[SevenNet-l3i5+D3(BJ) (machine-learned potential)] Mg2PBr in R3m: bulk elastic modulus = 44 GPa
[revPBE] AlRuO3 in Pm-3m (remark: not the ground state): heat of formation = -0.91 eV atom⁻¹
[PET-OMat-S (machine-learned potential)] Hf2Zr3Al in R32: lowest zone-center optical phonon frequency (negative if imaginary) = 71.17 cm-1
[r2SCAN meta-GGA] Na5MnO5 in C2/c, ferromagnetic (001) planes stacked antiferromagnetically: magnetic moment = 0.00 μB per atom
[PET-OMat-S (machine-learned potential)] Pd2HgAg in C2/m: bulk elastic modulus = 116 GPa
[DFT (PBE)] Bi2PbSnO6 in R-3: θ_D from the mean sound velocity = 253.3 K
[PBE+U] Mn3Co4CdO12 in Im-3: magnetic moment = 0.95 μB per atom
[DFT (PBEsol)] Mn3Co6Ga2Ge in P-3m1: volume = 11.2 Å^3/atom
[SevenNet-0 (machine-learned potential)] TaNbAs2P2 in Cm: heat of formation = -0.56 eV atom⁻¹
[r2SCAN meta-GGA] WO3 in P4/nmm, -0.5% biaxial strain in the (100) plane (remark: doubtful): m_e* = 0.27 m_e; vs measured: unstrained WO3 (P21/c): electron mass = 0.9 m_e (298 K, approximate value)
[PET-OMat-S (machine-learned potential)] InGa4P2Sb3 in R3m: Hill-averaged shear modulus G_H = 29.86 GPa, Young's modulus (Voigt–Reuss–Hill average) = 74.85 GPa, second-order elastic constant C11 = 95.18 GPa, second-order elastic constant C12 = 31.84 GPa, second-order elastic constant C13 = 23.61 GPa, second-order elastic constant C33 = 106.6 GPa
[r2SCAN meta-GGA] In2GaSb3 in Cc, (010)-plane biaxial strain: +0.5% (remark: doubtful: the gap is so narrow that the bands may be crossed or inverted): calculated smallest direct gap = 0.038 eV